First-principles data

* SrCaPBr (R3m), in the SrCaAsBr lattice: HSE computed lowest direct band-gap energy E_dir 2.505 eV
* In₂GaP₂Sb (P3m1): GGA-PBEsol elastic constant C33 117.6 GPa, elastic constant C44 25.26 GPa, Poisson's ratio (Hill) 0.298, Vickers hardness HV from an empirical formula 4.069 GPa, vL (polycrystal) 4.311 km s⁻¹, polycrystalline transverse sound velocity 2.310 km s⁻¹